Relaxed structures from a DFT study of interstitial O near the interface of Al2O3 on Al0.25Ga0.75N(0001)

They can include metastable forms and reference structures, such as a clean host or a free molecule. Learned potentials proposed many of the starting structures, and made any amorphous part.

A periodic cell (Al71Ga56H4N75O80, charge -1, net moment 1 μB), relaxed in HSE06:
286
Lattice="11.4785 0 0 -0.4415 11.47 0 -0.3357 -0.4538 23.5157" pbc="T T T"
N 3.482 0.883 0.018
N 5.568 3.175 0.052
N 2.525 3.995 0.12
N 10.944 4.789 0.108
N 7.835 5.49 0.076
N 0.798 10.087 0.062
N 0.351 1.679 0.203
N 8.716 2.395 0.163
N 4.704 6.286 0.199
N 6.915 8.589 0.192
N 3.939 9.327 0.24
N 6.528 0.162 0.322
N 1.729 7.079 0.279
N 10.034 7.839 0.332
N 9.106 10.918 0.336
Al 5.164 1.455 0.726
Ga 2.178 2.176 0.721
Ga 10.471 3.005 0.748
Ga 7.34 3.715 0.688
Ga 4.313 4.464 0.764
Ga 1.214 5.251 0.795
Ga 9.567 5.994 0.803
Ga 6.529 6.76 0.776
Al 3.483 7.573 0.837
Ga 0.35 8.351 0.848
Ga 2.561 10.62 0.75
Ga 10.952 11.335 0.803
Al 8.275 0.715 0.883
Ga 8.66 9.088 0.9
Al 5.654 9.833 0.853
N 5.163 1.395 2.675
N 2.147 2.171 2.7
N 10.509 2.971 2.705
N 7.39 3.726 2.691
N 4.308 4.493 2.727
N 6.515 6.799 2.735
N 3.393 7.562 2.728
N 5.652 9.892 2.744
N 2.545 10.67 2.718
N 10.943 11.372 2.749
N 8.234 0.683 2.763
N 1.233 5.304 2.752
N 9.606 6.013 2.761
N 0.387 8.309 2.792
N 8.718 9.09 2.818
Al 6.494 0.184 3.335
Al 3.435 0.932 3.334
Ga 5.63 3.196 3.318
Ga 2.543 3.979 3.34
Ga 4.745 6.285 3.349
Ga 3.861 9.368 3.342
Ga 0.359 1.7 3.351
Ga 8.729 2.478 3.35
Ga 10.945 4.748 3.376
Ga 7.825 5.504 3.354
Al 1.677 7.046 3.368
Ga 10.063 7.806 3.378
Ga 6.945 8.58 3.401
Ga 0.804 10.118 3.393
Ga 9.158 10.891 3.389
N 6.517 0.183 5.237
N 3.4 0.904 5.253
N 0.311 1.729 5.31
N 8.781 2.482 5.31
N 5.64 3.22 5.278
N 2.542 3.983 5.293
N 10.926 4.712 5.335
N 7.809 5.549 5.308
N 4.792 6.32 5.308
N 1.664 7.041 5.268
N 10.034 7.842 5.329
N 3.836 9.393 5.294
N 0.824 10.133 5.339
N 9.171 10.844 5.342
N 6.985 8.567 5.352
Ga 8.283 0.686 5.921
Ga 5.172 1.435 5.899
Ga 2.095 2.202 5.945
Al 10.503 2.965 5.944
Ga 7.412 3.739 5.913
Ga 4.316 4.513 5.892
Ga 1.222 5.26 5.948
Ga 9.604 6.03 5.919
Al 6.528 6.811 5.907
Ga 3.427 7.588 5.914
Ga 0.347 8.332 5.932
Al 8.733 9.09 5.925
Ga 5.629 9.873 5.911
Al 2.55 10.638 5.922
Ga 11.389 -0.074 5.959
N 5.16 1.455 7.849
N 4.27 4.507 7.834
N 6.537 6.815 7.793
N 8.756 9.107 7.819
N 2.571 10.62 7.822
N -0.053 -0.038 7.914
N 8.284 0.716 7.878
N 2.061 2.247 7.922
N 10.501 2.918 7.852
N 7.439 3.709 7.864
N 1.254 5.241 7.918
N 9.623 6.018 7.858
N 3.437 7.634 7.864
N 0.351 8.325 7.877
N 5.587 9.885 7.858
Ga 5.629 3.245 8.438
Ga 4.762 6.311 8.418
Ga 6.965 8.627 8.435
Ga 6.5 0.202 8.502
Ga 3.394 0.937 8.512
Al 0.333 1.706 8.54
Al 8.752 2.461 8.456
Al 2.569 3.992 8.494
Ga 10.918 4.731 8.512
Ga 7.846 5.531 8.466
Ga 1.683 7.065 8.511
Ga 10.062 7.8 8.502
Al 3.859 9.389 8.471
Ga 0.812 10.103 8.533
Ga 9.197 10.895 8.491
N 8.783 2.483 10.336
N 4.78 6.294 10.335
N 5.61 3.28 10.37
N 2.651 4.016 10.405
N 7.819 5.543 10.41
N 10.067 7.766 10.441
N 6.947 8.712 10.365
N 3.859 9.429 10.368
N 9.22 10.896 10.432
N 6.461 0.218 10.462
N 3.362 0.917 10.477
N 0.309 1.706 10.483
N 10.89 4.712 10.474
N 1.705 7.056 10.47
N 0.856 10.06 10.491
Ga 7.411 3.726 10.921
Ga 8.289 0.7 11.047
Ga 5.121 1.527 11.031
Al 10.464 2.952 11.047
Al 4.396 4.575 10.988
Ga 1.238 5.247 10.955
Ga 6.519 6.877 10.962
Ga 3.502 7.609 10.987
Ga 8.76 9.117 10.995
Al 5.602 9.915 10.988
Ga 2.082 2.266 11.079
Al 2.556 10.622 11.108
Ga -0.05 -0.154 11.157
Ga 9.552 6.014 11.175
Ga 0.345 8.265 11.153
H 8.331 0.717 12.585
O 7.347 3.356 12.749
O 4.786 4.758 12.742
O 6.645 7.367 12.718
O 5.349 9.901 12.728
O 4.737 2.035 12.844
O 1.104 5.131 12.766
O 3.909 7.47 12.78
O 9.108 8.979 12.808
O 10.397 3 12.863
O 2.616 10.821 12.9
O 1.875 2.514 12.986
O 9.006 6.088 12.992
O 0.232 7.935 13.03
O -0.22 10.809 12.957
Al 5.708 3.376 13.633
Al 8.209 7.661 13.559
Al 0.478 3.685 13.694
Al 5.355 8.284 13.705
Al 8.765 2.834 13.751
Al 4.041 6.018 13.804
Al 4.178 10.715 13.826
Al 10.655 9.277 13.893
Al 3.318 2.212 13.98
Al 0.811 6.498 14.009
Al 1.6 -0.234 14.188
O 8.695 1.256 14.612
O -0.394 5.242 14.596
O 2.507 6.004 14.655
O 5.541 0.387 14.814
Al 9.305 5.672 14.793
O 6.978 8.571 14.753
O 4.189 3.534 14.851
O 5.158 6.785 14.9
O 4.245 9.296 14.87
O 3.086 0.748 14.992
O 9.482 7.54 14.973
O 0.414 0.821 15.055
O 6.706 2.883 15.082
O 9.019 3.916 15.079
O 0.766 9.757 15.082
O 9.501 10.176 15.088
Al 10.164 0.429 15.265
Al 7.052 1.061 15.428
O 0.833 3.311 15.416
O 7.515 5.804 15.58
O 0.629 7.321 15.65
Al 8.04 9.52 15.833
Al 6.543 7.236 16.012
Al 7.49 4.101 16.209
Al 4.515 0.757 16.349
Al -0.191 4.617 16.31
Al 2.323 6.357 16.375
O 7.3 10.994 16.4
Al 0.541 1.889 16.558
Al 4.342 3.872 16.596
Al 0.945 8.876 16.602
Al 4.059 9.024 16.569
O 10.296 1.231 16.805
O 9.788 5.67 16.815
Al 9.65 7.455 16.873
O 2.63 8.045 16.857
O 6.167 1.314 17.028
O 7.994 8.163 16.988
O 3.829 2.266 17.14
O 0.839 5.8 17.098
O 5.356 7.956 17.233
O 5.93 4.377 17.253
O 3.292 5.133 17.303
O 10.745 8.795 17.299
O 3.974 10.663 17.301
O -0.246 3.343 17.573
O 8.5 3.69 17.686
Al 7.173 0.26 17.92
O 1.518 1.313 17.996
Al 9.605 2.353 17.971
O 1.528 9.744 18.309
Al 9.092 5.237 18.568
O 8.476 1.084 18.67
Al 3.249 2.219 18.805
O 9.725 7.048 18.861
Al 5.065 7.579 18.94
Al 1.533 -0.139 19.048
Al 10.301 9.239 18.951
Al 5.88 4.534 19.063
O 5.914 10.689 19.089
O 2.095 3.582 19.214
Al 2.913 5.224 19.212
O 8.694 10.008 19.248
Al 4.096 10.565 19.212
O -0.631 10.936 19.196
Al 0.271 3.33 19.347
O 4.648 5.917 19.327
O 3.758 8.739 19.305
O 1.673 6.565 19.387
O 3.397 0.507 19.462
O 10.534 2.046 19.515
O 4.781 3.178 19.545
O 10.644 4.806 19.539
Al 1.935 8.373 19.48
Al 9.838 0.378 19.586
O 7.523 5.101 19.586
Al -0.191 6.562 19.709
Al 7.113 9.585 19.73
O 6.488 7.999 19.822
O 0.089 8.421 19.96
O 1.586 -0.368 21.007
O 6.698 1.985 21.243
O 0.542 3.494 21.233
O 3.034 5.025 21.171
O 3.988 10.536 21.202
O 9.274 0.515 21.311
O 2.036 8.58 21.327
O 3.395 2.186 21.432
Al 5.21 2.843 21.411
O 5.783 4.665 21.433
Al 3.17 0.361 21.537
O 8.917 3.752 21.489
Al 7.579 5.033 21.512
O 10.805 6.277 21.471
O 7.223 9.662 21.504
O 8.007 6.83 21.618
O 4.816 7.548 21.613
Al 0.469 9.504 21.612
Al 2.235 3.544 21.745
Al 10.582 4.449 21.688
O 10.013 9.188 21.651
Al 8.317 2.027 21.78
Al 4.456 5.803 21.836
Al 6.612 7.98 21.758
Al 3.658 8.915 21.875
Al 9.618 7.451 22.018
Al 8.734 10.379 22.031
H 0.01 1.207 22.7
H 6.217 -0.309 22.813
H 1.362 6.652 22.776

A periodic cell (Al142Ga112H8N150O159), relaxed in HSE06:
571
Lattice="11.037 11.47 0 -11.92 11.47 0 -0.3357 -0.4538 23.5157" pbc="T T T"
N -8.433 12.357 0.017
N 3.039 12.351 0.016
N 5.125 14.646 0.044
N -6.348 14.651 0.046
N 2.527 4.001 0.123
N -0.535 4.79 0.122
N -3.644 5.491 0.074
N 0.797 10.084 0.062
N 2.081 15.466 0.122
N -0.976 16.265 0.121
N -4.085 16.966 0.072
N 0.356 21.562 0.069
N 0.352 1.682 0.208
N 4.703 6.29 0.211
N -4.566 8.593 0.192
N 6.913 8.593 0.191
N 3.936 9.325 0.245
N -0.091 13.151 0.204
N -3.202 13.871 0.16
N 8.275 13.865 0.161
N 4.263 17.759 0.208
N 1.727 7.079 0.287
N -1.449 7.843 0.341
N -7.537 9.329 0.257
N -2.371 10.923 0.331
N 9.11 10.922 0.335
N -5.391 11.635 0.324
N 6.086 11.632 0.322
N 1.287 18.551 0.286
N -1.886 19.315 0.331
Al -6.752 12.93 0.731
Al 4.722 12.925 0.727
Ga -9.742 13.65 0.727
Ga 1.735 13.647 0.726
Ga -4.577 15.19 0.692
Ga 6.897 15.186 0.691
Ga -1.01 3.003 0.758
Ga 1.215 5.253 0.809
Ga -1.915 5.996 0.814
Ga -4.947 6.763 0.783
Ga -8.917 10.625 0.762
Ga 2.559 10.62 0.759
Ga -0.527 11.336 0.806
Ga -1.449 14.476 0.756
Ga -7.605 15.934 0.774
Ga 3.871 15.933 0.769
Ga 0.775 16.724 0.807
Ga -2.356 17.471 0.811
Ga -5.389 18.235 0.785
Al 3.04 19.043 0.85
Ga -0.968 22.81 0.814
Al 3.478 7.574 0.851
Ga 0.347 8.351 0.858
Ga -2.822 9.096 0.905
Ga 8.659 9.094 0.903
Al -5.821 9.837 0.865
Al 5.653 9.835 0.86
Al -3.643 12.19 0.885
Al 7.833 12.186 0.887
Ga -0.092 19.823 0.857
N -0.971 2.969 2.711
N 4.308 4.492 2.732
N -4.964 6.799 2.738
N 6.514 6.8 2.739
N 3.391 7.561 2.738
N 5.65 9.891 2.747
N -8.935 10.671 2.723
N 2.544 10.668 2.721
N -6.757 12.866 2.676
N 4.721 12.864 2.673
N -9.774 13.641 2.702
N 1.704 13.64 2.701
N -1.412 14.441 2.709
N -4.531 15.198 2.692
N 6.947 15.195 2.69
N 3.866 15.961 2.728
N 2.949 19.032 2.737
N 1.232 5.302 2.761
N -1.875 6.012 2.768
N 0.385 8.307 2.797
N -2.763 9.092 2.82
N 8.716 9.091 2.819
N -5.827 9.892 2.751
N -0.537 11.371 2.75
N 10.941 11.372 2.756
N -3.686 12.155 2.763
N 7.791 12.152 2.764
N 0.791 16.773 2.76
N -2.316 17.485 2.766
N -0.056 19.778 2.797
Ga 2.542 3.977 3.348
Ga -7.619 9.368 3.348
Ga 3.86 9.367 3.349
Al -5.425 11.655 3.339
Al 6.052 11.653 3.338
Al -8.485 12.403 3.338
Al 2.993 12.401 3.336
Ga -6.289 14.665 3.323
Ga 5.188 14.663 3.32
Ga 2.1 15.446 3.345
Ga 0.358 1.699 3.358
Ga -0.536 4.747 3.383
Ga -3.656 5.502 3.359
Ga 4.745 6.285 3.356
Al 1.675 7.045 3.377
Ga -1.418 7.806 3.383
Ga -4.534 8.579 3.406
Ga 6.944 8.58 3.406
Ga 0.802 10.116 3.397
Ga -2.322 10.891 3.393
Ga 9.156 10.89 3.395
Ga -0.083 13.168 3.353
Ga -3.193 13.948 3.354
Ga 8.285 13.946 3.355
Ga -0.978 16.219 3.381
Ga -4.096 16.975 3.36
Ga 4.303 17.754 3.353
Al 1.233 18.515 3.376
Ga -1.859 19.277 3.385
Ga 0.361 21.587 3.4
N 6.075 11.649 5.24
N -5.404 11.651 5.239
N 0.309 1.724 5.315
N -2.7 2.477 5.315
N 2.54 3.978 5.3
N -0.555 4.708 5.342
N -3.672 5.545 5.312
N -6.689 6.316 5.31
N 4.79 6.316 5.313
N 1.662 7.037 5.275
N -1.448 7.838 5.334
N -7.644 9.389 5.299
N 3.836 9.389 5.3
N -10.658 10.129 5.345
N 0.822 10.129 5.342
N -2.309 10.841 5.345
N 9.168 10.84 5.348
N -8.521 12.37 5.256
N 2.959 12.368 5.254
N -0.133 13.194 5.311
N -3.142 13.949 5.312
N -6.28 14.686 5.282
N 5.198 14.685 5.279
N 2.099 15.448 5.297
N -0.997 16.179 5.341
N -4.114 17.016 5.313
N 1.219 18.507 5.275
N -1.89 19.31 5.336
N -4.495 8.563 5.356
N 6.984 8.564 5.357
Ga 2.092 2.196 5.948
Al -0.978 2.96 5.948
Ga -4.068 3.734 5.916
Ga 4.314 4.508 5.893
Ga -1.877 6.026 5.922
Al -4.952 6.807 5.908
Al 6.526 6.808 5.911
Ga -8.053 7.583 5.914
Ga 3.425 7.584 5.917
Ga 0.344 8.329 5.935
Al -2.747 9.087 5.928
Al 8.73 9.087 5.932
Ga -5.851 9.87 5.911
Ga 5.628 9.87 5.914
Al -8.932 10.634 5.924
Al 2.547 10.634 5.923
Ga -3.639 12.153 5.921
Ga 7.84 12.152 5.924
Ga -6.749 12.9 5.899
Ga 4.73 12.901 5.899
Ga 1.652 13.664 5.942
Al -1.42 14.43 5.943
Ga -4.509 15.206 5.916
Ga 3.875 15.978 5.89
Ga 0.778 16.725 5.949
Ga -2.32 17.498 5.922
Ga -0.098 19.799 5.936
Ga -0.093 -0.079 5.963
Ga 1.219 5.256 5.951
Ga -0.533 11.391 5.959
N 4.267 4.499 7.836
N -4.946 6.81 7.795
N 6.533 6.81 7.8
N -2.726 9.102 7.824
N 8.751 9.102 7.83
N -8.914 10.611 7.825
N 2.567 10.612 7.824
N -6.763 12.917 7.85
N 3.829 15.969 7.831
N -0.059 -0.047 7.921
N 2.056 2.235 7.926
N -0.98 2.91 7.859
N -4.042 3.703 7.868
N 1.251 5.233 7.924
N -1.859 6.013 7.863
N -8.047 7.625 7.867
N 3.433 7.627 7.869
N 0.348 8.32 7.882
N -5.895 9.879 7.858
N 5.586 9.88 7.862
N -0.498 11.424 7.916
N -3.637 12.18 7.879
N 7.843 12.179 7.884
N 4.718 12.92 7.851
N 1.618 13.703 7.919
N -1.422 14.38 7.854
N -4.483 15.174 7.869
N 0.809 16.7 7.925
N -2.304 17.485 7.864
N -0.094 19.788 7.886
Ga -6.72 6.302 8.413
Ga 4.757 6.302 8.415
Ga -4.518 8.621 8.433
Ga 6.96 8.621 8.441
Ga -6.293 14.706 8.434
Ga 5.186 14.709 8.438
Al 0.329 1.694 8.544
Al -2.73 2.454 8.457
Al 2.567 3.98 8.487
Ga -0.566 4.723 8.51
Ga -3.637 5.526 8.464
Ga 1.679 7.059 8.508
Ga -1.42 7.796 8.501
Al -7.623 9.382 8.465
Al 3.857 9.384 8.467
Ga -10.671 10.098 8.534
Ga 0.809 10.097 8.534
Ga -2.284 10.891 8.49
Ga 9.194 10.89 8.5
Ga -5.42 11.664 8.496
Ga 6.06 11.667 8.5
Ga -8.528 12.397 8.509
Ga 2.954 12.396 8.506
Al -0.11 13.166 8.535
Al -3.171 13.923 8.455
Al 2.132 15.444 8.476
Ga -1.013 16.192 8.502
Ga -4.081 16.996 8.469
Ga 1.238 18.526 8.505
Ga -1.864 19.267 8.504
N -2.701 2.477 10.34
N -6.706 6.284 10.334
N 4.771 6.281 10.336
N -3.139 13.944 10.338
N 2.648 3.996 10.4
N -3.667 5.541 10.41
N -1.414 7.762 10.447
N -4.539 8.704 10.367
N 6.938 8.701 10.379
N -7.624 9.418 10.362
N 3.859 9.424 10.365
N -2.261 10.891 10.434
N 9.216 10.888 10.449
N -6.313 14.737 10.368
N 5.166 14.745 10.376
N 2.214 15.456 10.388
N -4.11 17.008 10.419
N 0.303 1.685 10.495
N -0.594 4.704 10.478
N 1.7 7.046 10.476
N -10.629 10.046 10.5
N 0.852 10.05 10.498
N -5.456 11.678 10.458
N 6.023 11.683 10.462
N -8.558 12.368 10.478
N 2.929 12.369 10.476
N -0.133 13.165 10.484
N -1.042 16.175 10.473
N 1.255 18.502 10.479
N -1.858 19.233 10.451
Ga -4.07 3.723 10.918
Ga 1.238 5.23 10.929
Ga -4.514 15.185 10.915
Ga 0.795 16.674 10.889
Al -1.02 2.939 11.04
Al 4.39 4.558 10.974
Ga -4.969 6.872 10.957
Ga 6.504 6.87 10.966
Ga -7.98 7.602 10.969
Ga 3.499 7.608 10.966
Ga -2.727 9.114 10.984
Ga 8.749 9.111 11.001
Al -5.884 9.912 10.984
Al 5.596 9.917 10.988
Ga -3.635 12.161 11.049
Ga -6.797 12.981 11.018
Ga 4.685 12.989 11.024
Al -1.459 14.409 11.037
Al 3.946 16.037 10.984
Ga 2.081 2.245 11.068
Al -8.926 10.605 11.104
Al 2.554 10.609 11.107
Ga 7.843 12.166 11.054
Ga 1.647 13.707 11.06
Ga -0.1 19.727 11.14
Ga -1.936 6.011 11.165
Ga 0.341 8.257 11.152
Ga -11.977 11.29 11.183
Ga -0.497 11.303 11.16
Ga -2.38 17.484 11.168
H -3.593 12.184 12.589
H 7.878 12.198 12.594
O 1.135 5.091 12.748
O 6.606 7.345 12.737
O -4.867 7.364 12.719
O -6.151 9.914 12.724
O 5.343 9.926 12.732
O -4.574 14.817 12.746
O -7.136 16.211 12.737
O 0.719 16.461 12.719
O -7.593 7.481 12.771
O 3.922 7.498 12.763
O -2.397 8.983 12.806
O -7.179 13.472 12.839
O 4.308 13.494 12.848
O 6.902 14.846 12.755
O 4.299 16.231 12.751
O -2.845 20.429 12.823
O -1.08 2.984 12.862
O -8.891 10.78 12.9
O 2.601 10.801 12.903
O -1.505 14.45 12.864
O 1.877 2.478 12.984
O -2.497 6.104 12.988
O -0.234 10.782 12.97
O 1.446 13.901 12.987
O -2.91 17.582 13.004
O -0.203 19.341 13.041
O -0.68 22.195 12.991
O 0.22 7.91 13.051
Al -3.304 7.67 13.548
Al -6.214 14.821 13.624
Al 5.259 14.856 13.628
Al -3.75 19.115 13.558
Al 0.492 3.644 13.652
Al 4.063 6.036 13.743
Al -6.148 8.302 13.691
Al 5.339 8.32 13.699
Al -3.15 14.313 13.745
Al 0.08 15.03 13.665
Al -2.715 2.848 13.752
Al -7.316 10.742 13.832
Al 4.169 10.751 13.835
Al 3.562 17.512 13.796
Al 0.403 17.842 13.783
Al 0.817 6.457 13.944
Al -0.873 9.261 13.891
Al -1.336 20.657 13.944
Al -8.599 13.627 13.969
Al 2.896 13.641 13.981
Al -10.329 11.128 14.187
Al 1.153 11.187 14.188
O -0.404 5.248 14.544
O 2.513 6.078 14.592
O -3.212 12.746 14.621
O 8.265 12.745 14.624
O -0.8 16.832 14.598
O 1.977 17.64 14.648
Al -2.178 5.694 14.766
O -4.523 8.574 14.751
O 6.976 8.563 14.758
O -6.354 11.859 14.817
O 5.117 11.875 14.824
O -7.739 14.956 14.845
Al -2.579 17.174 14.79
O -6.357 6.776 14.908
O 5.095 6.779 14.946
O -7.238 9.307 14.862
O 4.263 9.323 14.874
O 3.723 15 14.851
O -1.996 7.568 14.966
O -8.798 12.14 14.975
O 2.677 12.166 14.988
O -2.885 15.425 15.045
O -2.319 19.071 14.986
O 0.467 0.756 15.097
O -2.452 3.941 15.079
O 0.746 9.688 15.088
O -1.99 10.193 15.094
O 9.49 10.193 15.118
O 0.004 12.296 15.056
O -5.207 14.372 15.085
O 6.261 14.377 15.085
O 0.315 21.09 15.117
Al -1.739 11.915 15.263
Al 9.744 11.914 15.262
O 0.823 3.311 15.384
Al -4.854 12.546 15.435
Al 6.621 12.552 15.436
O 0.413 14.832 15.401
O -4.391 17.32 15.529
O -3.95 5.83 15.599
O 0.51 7.188 15.777
Al -3.46 9.539 15.825
Al 8.024 9.54 15.841
Al -4.961 7.243 16.009
Al 6.532 7.242 16.014
Al -3.987 4.12 16.21
Al -0.196 4.627 16.246
Al -4.402 15.605 16.178
Al 2.635 6.36 16.309
Al -7.387 12.205 16.349
Al -0.553 16.212 16.328
O -4.179 11.012 16.407
O 7.284 11.005 16.411
Al 4.092 12.232 16.359
Al 1.921 17.813 16.419
Al 0.574 1.903 16.561
Al -7.444 9.021 16.551
Al 4.076 9.063 16.572
Al 0.117 13.403 16.555
Al -7.533 15.278 16.584
Al 3.915 15.324 16.597
O 0.896 6.091 16.654
O -8.957 8.093 16.733
Al 0.945 8.909 16.652
O -1.158 1.311 16.772
O -1.621 5.701 16.82
O 2.634 8.06 16.765
O -1.599 12.752 16.785
O -2.167 17.159 16.818
Al 0.554 20.567 16.772
Al -1.862 7.478 16.873
O 0.305 17.613 16.871
Al -2.262 18.938 16.907
O -3.513 8.181 16.984
O -5.755 12.794 17.033
O 5.736 12.811 17.037
O -3.916 19.641 16.977
O -8.096 13.703 17.141
O 3.386 13.73 17.141
O -6.175 7.935 17.223
O 5.35 7.964 17.236
O -5.976 15.873 17.231
O 3.283 5.063 17.28
O -0.743 8.797 17.309
O -7.519 10.65 17.299
O 3.983 10.679 17.316
O 5.491 15.855 17.258
O 2.831 16.579 17.292
O -1.108 20.245 17.302
O -0.164 3.426 17.565
O -0.64 14.882 17.553
O -2.952 3.725 17.674
O -3.42 15.174 17.666
Al -4.742 11.748 17.929
Al 6.734 11.751 17.932
Al -1.859 2.385 17.964
O -10.402 12.791 18.011
O 1.084 12.789 17.987
Al -2.302 13.854 17.952
O 1.522 9.731 18.288
O -9.911 9.797 18.363
Al -2.386 5.255 18.58
O 8.059 12.574 18.648
Al -2.838 16.714 18.558
O -3.427 12.576 18.652
Al -8.65 13.696 18.821
Al 2.802 13.687 18.809
O -1.779 7.067 18.869
Al -6.416 7.578 18.946
O -2.192 18.585 18.862
Al 5.066 7.593 18.951
Al -1.194 9.249 18.964
Al 1.094 11.336 19.042
Al -1.638 20.676 18.976
O -5.572 10.701 19.086
O 5.916 10.71 19.102
Al -10.394 11.375 19.108
Al -6.034 16.018 19.051
Al 5.44 16.004 19.076
O 2.11 3.588 19.223
Al 2.919 5.219 19.245
O -2.793 10.028 19.243
O 8.687 10.017 19.221
Al -7.391 10.562 19.215
Al 4.1 10.571 19.231
O -0.63 10.945 19.183
O 1.657 15.057 19.216
Al 2.481 16.683 19.248
O -1.072 22.391 19.184
O 4.635 5.926 19.283
O 1.63 6.546 19.279
O -7.739 8.727 19.271
O 3.738 8.739 19.273
Al -0.169 14.84 19.34
O 4.203 17.385 19.31
Al 0.285 3.36 19.354
O 1.24 18.029 19.364
O -0.914 2.059 19.481
O -0.83 4.83 19.526
Al 1.924 8.362 19.483
O -8.518 11.988 19.479
O 2.946 11.971 19.461
O -1.37 13.544 19.486
O -7.137 14.668 19.53
O 4.331 14.652 19.544
O -1.28 16.316 19.497
Al 1.501 19.832 19.53
O -3.953 5.104 19.588
Al -2.073 11.874 19.577
Al 9.408 11.858 19.572
O -4.397 16.59 19.575
Al -0.225 6.579 19.734
Al -4.371 9.6 19.732
Al 7.114 9.602 19.737
Al -0.628 18.042 19.698
O -4.994 8.013 19.814
O 6.488 8.016 19.821
O 0.089 8.422 19.957
O -0.325 19.896 19.96
O -10.337 11.119 21.022
O 1.148 11.082 20.999
O 0.545 3.52 21.231
O 3.026 5.055 21.169
O -7.497 10.525 21.195
O 3.977 10.523 21.197
O -5.212 13.477 21.228
O 6.261 13.465 21.23
O 0.096 15.002 21.222
O 2.596 16.499 21.177
O 2.035 8.548 21.319
O -9.436 8.584 21.35
O -2.636 12.001 21.301
O 8.843 11.996 21.294
O -8.518 13.674 21.428
O 2.943 13.655 21.426
Al -6.701 14.327 21.423
Al 4.767 14.314 21.421
O 5.34 16.141 21.424
O -6.142 16.153 21.421
O -2.554 3.757 21.486
Al -3.9 5.037 21.521
O -0.683 6.284 21.483
O -4.255 9.671 21.503
O 7.234 9.671 21.506
Al 2.721 11.829 21.545
O -2.996 15.239 21.482
Al -4.341 16.515 21.517
O -1.116 17.756 21.46
O -3.477 6.837 21.616
O -6.666 7.551 21.605
O 4.814 7.551 21.599
O -1.467 9.19 21.64
Al 0.468 9.498 21.624
Al -8.738 11.841 21.55
O -3.912 18.311 21.611
O -1.902 20.665 21.63
Al 0.029 20.985 21.634
Al -0.897 4.454 21.721
Al -1.338 15.935 21.72
Al 2.238 3.557 21.755
Al -4.867 7.989 21.762
Al 6.615 7.99 21.764
Al -3.597 13.511 21.781
Al 7.876 13.503 21.783
Al 1.789 15.017 21.752
Al 4.455 5.812 21.863
Al -7.815 8.918 21.906
Al 3.65 8.908 21.89
Al 4.017 17.275 21.855
Al -1.873 7.46 22.033
Al -2.742 10.392 22.026
Al 8.744 10.393 22.032
Al -2.301 18.928 22.02
H 0.009 1.207 22.704
H -0.436 12.678 22.701
H 1.362 6.652 22.785
H -5.698 11.159 22.816
H 5.779 11.159 22.814
H 0.921 18.122 22.783
